Simulation summary

Cs4SSe [R-3m] by r2SCAN+D4 → average high-frequency dielectric constant 3.288, orientationally averaged refractive index in the long-wavelength limit 1.813, signed birefringence (n$_{ε}$ − n$_{ω}$) 0.001
Cs$_{2}$KRbAu$_{4}$Se$_{4}$ [Imm2, #44], under uniaxial strain of +2% in the [100] direction, other dimensions fixed by DFT-PBEsol → average high-frequency dielectric constant 4.786, orientationally averaged refractive index in the long-wavelength limit 2.188
Sr$_{2}$Ca$_{4}$P$_{3}$At$_{3}$ [C2/m, #12] by DFT-PBEsol → average high-frequency dielectric constant 6.553, orientationally averaged refractive index in the long-wavelength limit 2.560
K$_{3}$TlIn$_{2}$I$_{6}$ [Cm, #8] by DFT-PBEsol → average high-frequency dielectric constant 4.341, orientationally averaged refractive index in the long-wavelength limit 2.083
Ca$_{2}$Zn$_{4}$S$_{5}$Se [P3m1, #156] by DFT-PBEsol → average high-frequency dielectric constant 5.592, orientationally averaged refractive index in the long-wavelength limit 2.365
KPtO$_{6}$I [P312, #149], (11-20) biaxial strain, ε = +1.5% by r2SCAN+D3(BJ) → average high-frequency dielectric constant 3.767, orientationally averaged refractive index in the long-wavelength limit 1.941
Cs4AuBr3 [Cmmm] by DFT-PBEsol → average high-frequency dielectric constant 2.924, orientationally averaged refractive index in the long-wavelength limit 1.710
InGaZnO4 [R3m], -4.5% uniaxial strain along [11-20], other dimensions held by DFT-PBEsol (remark: doubtful) → average high-frequency dielectric constant 4.476, orientationally averaged refractive index in the long-wavelength limit 2.116 [experimental value: unstrained InGaZnO4 (phase not stated): electronic permittivity 3.6]